{"formula": "amorphous InGaZnO4 of low density (5.24 g/cm³)", "case": "Zn atom (with a share of the trapped electrons; neighbours O at 1.93 and 1.96 Å; nearest metal In at 2.60 Å; 1.67 Å from the defect) at an O vacancy (charge 0; the missing O was bonded to 1 In, 1 Ga and 1 Zn; nearest metals Zn at 1.7 Å, In at 1.7 Å, Ga at 2.8 Å, In at 3.1 Å and Ga at 3.3 Å)", "xc": "HSE06 ΔSCF on r²SCAN geometries", "remark": "not checked against measurements; a learned potential made the glass", "zinc 2p core-level binding energy minus its mean value in the film without defects [eV]": 0.18}